First-principles data

single Mn atom on freestanding pristine monolayer 1H-TaS$_2$ (TS for passing through the sheet) was studied in rev-vdW-DF2, where its deformation energy of the sheet equals 3.26 eV.